DFT results

formula; symmetry; functional; remark; result
As1 Ca1 Cd1 Sb1 Sr1; Cmc21; DFT-PBEsol; -; "direction-averaged hole mass m_h (harmonic mean) 0.252 m0; G_H 24.31 GPa; E_VRH 60.95 GPa; max. Γ phonon freq. (computed cell) 217.8 1/cm; Poisson's ratio (Voigt–Reuss–Hill average) 0.254; speed of sound (longitudinal, polycrystalline) 3.798 km/s"
ordered NaBeAs0.75P0.25; Imm2; DFT-PBEsol; -; "direction-averaged hole mass m_h (harmonic mean) 0.341 m0; G_H 36.41 GPa; E_VRH 87.23 GPa; max. Γ phonon freq. (computed cell) 629.1 1/cm; E_mix (ref. NaBeP and NaBeAs, both P63/mmc) 3.178 meV/atom; Poisson's ratio (Voigt–Reuss–Hill average) 0.198"
Al1 Cd1 In1 O4; Imma; DFT-HSE06; doubtful; direction-averaged hole mass m_h (harmonic mean) 1.370 m0
B1 In3 P3 Sb1; Amm2; r²SCAN+D3(BJ); -; direction-averaged hole mass m_h (harmonic mean) 0.128 m0
Ag2 Ba1 Se4 Si1; I222; DFT-r2SCAN; -; direction-averaged hole mass m_h (harmonic mean) 0.370 m0
Ga1 K1 S1 Se1; C2/m; r²SCAN+rVV10; doubtful; direction-averaged hole mass m_h (harmonic mean) 0.482 m0
MgPb4Se5; R3m; SCAN+rVV10; -; direction-averaged hole mass m_h (harmonic mean) 0.704 m0
KHClI; Pm; DFT-PBEsol; doubtful; direction-averaged hole mass m_h (harmonic mean) 1.367 m0
Tl2PdHgCl6; C2/m; TASK; -; direction-averaged hole mass m_h (harmonic mean) 2.563 m0
ordered Cs0.25K0.75Cl; Cmmm; r²SCAN+D4; doubtful; direction-averaged hole mass m_h (harmonic mean) 1.839 m0
ordered BeSe0.5Te0.5; I-42d; OFR2; -; direction-averaged hole mass m_h (harmonic mean) 0.423 m0
C4 Si3 Ti1; Pmm2; DFT-r2SCAN; -; direction-averaged hole mass m_h (harmonic mean) 1.020 m0